DFT results

| Compound | System | Method | Remark | Result |
|---|---|---|---|---|
| InGaZnO4 (amorphous, quench rate = 270 K/ps) | O atom (bonded to 3 In and 1 Ga; 2.61 Å from the defect) at interstitial H (charge -1; as a hydroxyl; nearest metals Ga at 2.2 Å, In at 2.6 Å, In at 2.6 Å, Zn at 2.9 Å and In at 3.4 Å) | LAK on r2SCAN geometries | such values missed their lab check; a learned potential made the glass; it may ionize in a larger cell; metals trap two of the electrons, and in HSE06 such forms are almost never as stable as charge +1 | quadrupole coupling C_Q of ¹⁷O -1.75 MHz |
| In-Ga-Zn oxide (amorphous, 4:2:3 metal atomic ratio) | O atom (bonded to 3 In and 1 Zn; 3.41 Å from the defect) at an O vacancy (charge +2; the missing O was bonded to 2 In, 1 Ga and 1 Zn; nearest metals Zn at 2.0 Å, In at 2.3 Å, In at 2.4 Å, Ga at 2.5 Å and Ga at 2.7 Å) | LAK on r2SCAN geometries | such values missed their lab check; a learned potential made the glass | quadrupole coupling C_Q of ¹⁷O 3.69 MHz |
| In-Ga-Zn oxide (amorphous, 10:1:1 metal atomic ratio) | O atom (bonded to 3 In and 1 Zn; 3.22 Å from the defect) at an O vacancy (charge +2; the missing O was bonded to 2 In and 1 Zn; nearest metals In at 2.1 Å, Zn at 2.2 Å, In at 2.6 Å, In at 3.3 Å and In at 3.4 Å) | HSE06 on r2SCAN geometries | such values missed their lab check; a learned potential made the glass | quadrupole coupling C_Q of ¹⁷O 2.84 MHz |
| In-Ga-Zn oxide (amorphous, 3:1:1 metal atomic ratio) | O atom (bonded to 3 In and 1 Zn; 3.36 Å from the defect) at an O vacancy holding two H (charge +2; as one H on metal and a hydroxyl; the missing O was bonded to 2 In and 2 Zn; nearest metals In at 2.0 Å, Zn at 2.2 Å, In at 2.4 Å, Zn at 2.7 Å and Zn at 3.1 Å) | HSE06 on r2SCAN geometries | such values missed their lab check; a learned potential made the glass; the sign means little, as η is near 1 | quadrupole coupling C_Q of ¹⁷O -2.32 MHz |
| In-Ga-Zn oxide (amorphous, 2:2:1 metal atomic ratio) | O atom (bonded to 1 In and 2 Ga; 2.45 Å from the defect) at interstitial H (charge -1; as H on metal; nearest metals In at 1.7 Å, Ga at 2.5 Å, Ga at 2.6 Å, Zn at 3.2 Å and Ga at 3.3 Å) | LAK on r2SCAN geometries | such values missed their lab check; a learned potential made the glass; usually not the lowest form at this charge; includes a lasting rearrangement of the glass | quadrupole coupling C_Q of ¹⁷O 5.33 MHz |
| In-Ga-Zn oxide (amorphous, 2:1:2 metal atomic ratio) | O atom (bonded to 1 In, 2 Ga and 1 Zn at 1.86 to 2.24 Å), non-defective cell, melt-quench realization 2 | r2SCAN | such values missed their lab check; a learned potential made the glass | quadrupole coupling C_Q of ¹⁷O -3.36 MHz; field-gradient asymmetry η 0.40 |
| In-Ga-Zn oxide (amorphous, 1:2:1 metal atomic ratio) | O atom (bonded to 2 In, 1 Ga and 1 Zn at 1.86 to 2.26 Å), non-defective cell, melt-quench realization 1 | r2SCAN | such values missed their lab check; a learned potential made the glass | quadrupole coupling C_Q of ¹⁷O -1.71 MHz; field-gradient asymmetry η 0.88 |
| amorphous Ga2O3 | O atom (bonded to 3 Ga; 3.17 Å from the defect) at interstitial H (charge +1; as a hydroxyl; nearest metals Ga at 2.4 Å, Ga at 2.6 Å, Ga at 2.6 Å, Ga at 3.1 Å and Ga at 3.4 Å) | r2SCAN | such values missed their lab check; a learned potential made the glass; includes a lasting rearrangement of the glass | quadrupole coupling C_Q of ¹⁷O 5.06 MHz; field-gradient asymmetry η 0.07 |